cubic CSi in No. 216, 1/2[1-10](111) slip, glide-set slip by HSE06 on r2SCAN geometries (remark: not checked against measurements; the cell has little or no gap) → unstable stacking fault energy γ_usf with relaxation only normal to the slip plane 9784 mJ/m²